DFT results

Q: What does transition-state theory on rev-vdW-DF2//r2SCAN+rVV10 give for the reaction [C4H10O3Si]H* + Ru(EtCp)2 → [C4H10O3Si]Ru(EtCp)* + EtCpH (Ru(EtCp)2 = bis(ethylcyclopentadienyl)ruthenium) at a full inhibitor layer of butyltrihydroxysilane (bound by Si(nBu)(OH)3 → SiC4H11O3* + H*; 2.8 per nm²), less one molecule per cell, on methylated amorphous SiO2 (a model of SiOCH), with 2.8 Si-CH3 and 1.4 OH per nm² (1.45 nm² cell, gas at 10 Pa) (remark: not checked against measurements; an unconfirmed saddle; one patch of a glass that a learned potential made; the slab may have a lower form; with estimated vibrations)?
A: The Ea(from adsorbed state, 250 °C) in the Arrhenius rate law is 1.70 eV, the log k (base 10, k in s⁻¹) for the surface reaction from the adsorbed state at 250 °C is -3.5, the log10 of the reverse rate constant in s⁻¹ at 250 °C is 9.3 and the log10 of the reaction probability per impingement at T = 250 °C is -16.5.

Task: estimate the harmonic transition-state theory on rev-vdW-DF2 result for N(CH3)2 group transfer from adsorbed Al(N(CH3)2)(CH3)2 to the Al-terminated Al3Ta(110) surface leaving adsorbed Al(CH3)2 (remark: this method missed its lab check on barriers).
Answer: log10 k_fwd (s⁻¹) at 200 °C 4.8, log10 k_fwd (s⁻¹) at 300 °C 6.3, log10 k_fwd (s⁻¹) at 400 °C 7.3, log10 of the reverse rate constant in s⁻¹ at 300 °C, per site at unit coverages 8.2 and common logarithm of the reaction probability per molecule striking the surface from the gas at 300 °C 0.0

Q: What does r2SCAN+rVV10 give for a free-standing (011) slab of polar orthorhombic (Pca21) ZrO2 with 8 cation layers (ε_biaxial = -1.5%, 1 OH⁻(ads) on P+ and 1 H⁺(ads) on P− per cell of area 37 Å², polar axis ∥ [001]) (remark: not checked against measurements; sensitive to the arrangement of H; the k-mesh can miss a band edge)?
A: The electron affinity E_vac − EC (bulk EC, surface with positive bound polarization charge) is 2.74 eV and the bulk-based EA of the negatively polarized surface is 1.86 eV.

Task: estimate the HSE06 (partly with r2SCAN force constants) + T-matrix and Boltzmann transport result for an interstitial H atom (H_i) in zinc-blende AlAs (No. 216) (q = +1, defect density 1×10²⁰ cm⁻³, without phonon-carrier scattering) (remark: the same calculation in r2SCAN missed its lab check on dopants that give free carriers; the defect's scattering is probably a little low; rough, as an atom is too loosely held to be harmonic).
Answer: phonon thermal conductivity at room temperature including only the defect's force-constant perturbation and not its mass 34.5 W/(m·K)

Q: What does rev-vdW-DF2 give for the reaction CH2NH* → CH2N* + H* on Si-terminated hexagonal MoSi2(10-11) (remark: not checked against measurements)?
A: The energy change of the surface reaction, each species adsorbed on its own is 0.13 eV.

Task: estimate the r2SCAN+rVV10 with PBEsol's Born charges and ε∞ result for perovskite SrTiO3:Mg (1 Mg_Sr per 8 f.u.) (stress-free, space group Amm2, pseudocubic axes a ≤ b ≤ c, single domain at 0 K and fixed strain) (remark: this method missed its lab check; the cell is polar, so this may be a frozen ferroelectric's response; omits the quantum motion that keeps real SrTiO3 non-polar).
Answer: average static dielectric constant 83.7, static εr (E ∥ a) 156, static dielectric constant along b 47.4 and c-axis static κ 47.4

Q: What does HSE06 on r2SCAN geometries give for an O atom (bonded to 1 In, 1 Ga and 1 Zn; 2.50 Å from the defect) at interstitial H (charge -1; as H on metal; nearest metals In at 1.8 Å, Zn at 2.0 Å, In at 2.8 Å, Ga at 2.9 Å and Zn at 3.2 Å) in amorphous multicomponent oxide with In, Ga and Zn cations in a mole ratio of 1:3:2 (remark: such values missed their lab check; a learned potential made the glass; usually not the lowest form at this charge)?
A: The NQCC C_Q for ¹⁷O is 5.75 MHz.

Task: estimate the r2SCAN-D4/SMD//B3LYP-D4 with no outer waters result for the aqueous conversion of [CeF3(H2O)5]⁺ (dodecahedral, singlet) to [CeF3(H2O)4]⁺ (pentagonal bipyramidal, singlet) (balanced by liquid water) (remark: not checked against measurements).
Answer: standard-state Gibbs free energy change (25 °C) 3.9 kJ mol⁻¹

Task: estimate the r²SCAN result for an In atom (bonded to 6 O; 3.75 Å from the defect) at an O vacancy holding one H (charge -1; as H on metal; the missing O was bonded to 3 In and 1 Zn; nearest metals Ga at 1.6 Å, In at 1.7 Å, In at 2.4 Å, Zn at 3.0 Å and In at 3.6 Å) in amorphous In-Ga-Zn oxide (In:Ga:Zn = 2:1:1) (remark: not checked against measurements; a learned potential made the glass; metals trap two of the electrons, and in HSE06 such forms are almost never as stable as charge +1; without the cell's charged background, about 0.2 eV higher per unit of positive charge; with the core hole its sign may differ).
Answer: In 1s binding energy shift without final-state effects, relative to the In average in the defect-free film -0.14 eV and initial-state In 1s core-level shift (CLS) from the same atom's binding energy in the pristine structure -0.09 eV

Task: estimate the scalar-relativistic PBE0 result for an isolated system of one neutral bromine atom and one neutral lanthanum atom (zero of energy at infinitely separated atoms, lowest electronic state obtained) (remark: not checked against measurements).
Answer: interatomic potential at 2.2 Å -2.640 eV and interatomic potential at 2.4 Å -4.127 eV

Task: estimate the HSE result for interstitial Ru in monoclinic HfO2 (P21/c) (charge -1, spin 1/2, about C1 symmetry, nucleus: Hf with 7 O at 2.04 to 2.24 Å, 4.48 Å from the atom with the most spin) (remark: hardly checked against measurements for such a metal; this charge is never the stable one; the isotropic part lacks core polarization).
Answer: ¹⁷⁷Hf Fermi contact hyperfine interaction 21.8 MHz and ¹⁷⁷Hf dipolar HFC A_dip (A∥ = A_iso + 2A_dip) 1.79 MHz

Task: estimate the RPBE//r2SCAN+rVV10 result for the reaction Zr* + 4 F* + Ga(NMe2)3(g) → Zr vacancy + ZrF3(NMe2)(g) + GaF(NMe2)2(g) at a top Zr atom (originally bonded to 6 F) on (100) crystal plane of beta-phase ZrF4, as a surface (1.54 nm² supercell) (remark: r2SCAN+rVV10 missed its lab check on which materials etch).
Answer: overall energy of reaction per atom etched 0.94 eV

Q: What does LAK give for interstitial O in a stack of monoclinic ZrO2(010) sandwiched between TiN(001) electrodes (at interface 2, 2.1 Å away from the last atomic plane of the electrode, 9.2×10¹³ cm⁻²) (remark: one site in one model; the defect moves or rebonds away from this site; includes a wider rearrangement of the stack; not checked against measurements)?
A: The defect formation energy for electrons exchanged with the electrode Fermi level, with respect to O2 molecules is -5.76 eV.

Task: estimate the ωB97M-V//ωB97X-D3(BJ) result for the gas-phase ion-pair formation e⁻ + SiMe3(OAc) → SiMe2(OAc)⁺ + CH3⁻ + e⁻ (remark: not checked against measurements).
Answer: thermochemical threshold at 0 K 9.08 eV

Task: estimate the r2SCAN+rVV10 result for Hf0.5Zr0.5O2 in space group Pca2₁ (No. 29) ((101) growth plane, +1% biaxial strain, disorder represented by a single quasi-random Hf16Zr16O64 supercell).
Answer: volume per cation 33.87 Å³, average anion off-centering along the polar direction, relative to the fluorite sites 0.279 angstrom and mean biaxial stress (tension positive) 3.7 GPa

Q: What does LAK on r2SCAN geometries give for a Zn atom (bonded to 4 O at 1.89 to 2.07 Å) in Ga-Zn-O in the amorphous phase (Ga:Zn at. ratio 1:2) (pristine, quenched model 2) (remark: such values missed their lab check; a learned potential made the glass; the sign means little, as η is near 1)?
A: The ⁶⁷Zn quadrupole coupling constant (C_Q) is 22.1 MHz.

Task: estimate the rev-vdW-DF2 result for MeCp adsorbed on Al/Sc-terminated Al3Sc(111).
Answer: closest C(ads)–Sc(surf) contact 2.53 angstrom and d_max(C-C) within the adsorbate 1.50 angstrom

Task: estimate the LAK on r2SCAN geometries result for bulk InAs (F-43m) in which 3.7% of the arsenic sites are occupied by carbon (impurity density 6.6×10²⁰ cm⁻³) (neutral dopants in a periodic supercell, lattice constants fixed at the undoped r2SCAN+rVV10 values, without SOC) (remark: not checked against measurements).
Answer: energy of the VBM above the Fermi level for the undoped host at the same hole concentration, assuming rigid bands 0.196 eV and N(EF) of the undoped host with rigid bands at the same hole concentration 5.2e+21 per eV per cm³

Task: estimate the LDA result for calcium-doped cubic rocksalt AlN (18.8% of cation sites) with a compensating nitrogen deficiency of 6.25% of the N sites (relaxed lattice parameters and positions (zero stress), one Al39Ca9N45 SQS, no configurational averaging) (remark: not checked against measurements).
Answer: a-axis lattice parameter 4.225 angstrom

Q: What does r2SCAN+rVV10 give for a single Ir adatom on Rh(111) under 3% of biaxial tension (remark: not checked against measurements; functionals disagree on its spin; the slab's magnetism may be an artefact)?
A: The lowest-barrier direction's hop activation energy is 0.255 eV.

Task: estimate the HSE06-D3(BJ)//r2SCAN+rVV10 result for the reaction Mo(MeCp)(CO)2(NO) → Mo(MeCp)(CO)(NO)* + CO (Mo(MeCp)(CO)2(NO) = dicarbonyl(methylcyclopentadienyl)(nitrosyl)molybdenum) at a full inhibitor layer of acetylacetone (enol) (bound by Hacac + OH* → C5H7O2* + H2O; 3.6 per nm²) on non-crystalline Al2O3 with 7.2 surface OH groups per square nanometer (surface cell area 1.11 nm²) (remark: not checked against measurements; a surface atom is drawn up, over an unknown barrier; an unconfirmed saddle; one patch of a glass that a learned potential made; the slab has a lower form).
Answer: energy of the transition state with respect to the separated reactants 2.02 eV, reaction barrier from the adsorbed state 2.67 eV and transition-state energy difference between the inhibited and uninhibited surfaces (inhibited − uninhibited, each at its best site) 1.89 eV

Task: estimate the ωB97M-V/C-PCM//B3LYP-D4 result for In-P bond breaking by H2O in the water-solvated In(OH)2(H2O)-PH2 cluster model of InP (4 extra explicit H2O, pure water, hydrolysis reaction) (remark: this method missed its lab check; the change with temperature is unreliable; rough, as its top isn't a saddle; the metal has fewer neighbors than in many solids, so may react far more easily than its film; the metal may hold too few waters; ωB97M-V's barriers on metals are below measured ones).
Answer: lg(k/s⁻¹) per bond from Eyring theory in pure H2O at 80 °C -7.6 and lg(k/s⁻¹) per bond from Eyring theory in pure H2O at 160 °C -5.6

Q: What does CCSD(T)//ωB97X-D3(BJ) give for the gas-phase dissociative electron attachment e⁻ + SiMe2(NMe2)2 → SiMe(NMe2)2⁻ + CH3 (remark: not checked against measurements)?
A: The thermochemical threshold at 0 K is 2.93 eV.

Task: estimate the DD-PBE0 result for H_i defect in amorphous In-Ga-Zn oxide, cation ratio In:Ga:Zn = 1:4:1 (remark: a learned potential made the glass; leaves out levels buried in the valence band).
Answer: std. dev. over sites of the occupied H KS level, charge -1 0.26 eV